Compound	Symmetry	Theory	Result
La$_{5}$LuSi$_{12}$N$_{22}$	P4nc	DFT-HSE06	theoretical density 5.08 g/cm3; energy relative to competing phases 4 meV per atom
Sr$_{6}$PbGeO$_{2}$	Fm$\bar{3}$m	DFT-r2SCAN	theoretical density 5.22 g/cm3; energy relative to competing phases 13 meV per atom; E$_{coh}$ 3.93 eV per atom
MgBeSi$_{2}$N$_{4}$	Pc	r2SCAN+rVV10	theoretical density 3.20 g/cm3; energy relative to competing phases 43 meV per atom; E$_{coh}$ 5.71 eV per atom
Dy$_{3}$GaO$_{6}$	Cmc2$_{1}$	DFT-r2SCAN	theoretical density 8.23 g/cm3; energy relative to competing phases -3 meV per atom